Calculated properties

| crystal | case | theory | remark | ¹⁷⁷Hf isotropic hyperfine parameter a_iso [MHz] | ¹⁷⁷Hf anisotropic hyperfine parameter b (A∥ = a + 2b) [MHz] |
|---|---|---|---|---|---|
| baddeleyite-type hafnium(IV) oxide | Ca–H defect pair (Ca_Hf–H_i), charge 0, spin 1/2, about C1 symmetry, nucleus: Hf with 7 O at 2.04 to 2.24 Å, 3.45 Å from the atom with the most spin, mean of 2 alike | r²SCAN on HSE06 geometries | this charge is never the stable one; the isotropic part lacks core polarization | -9.01 | 0.38 |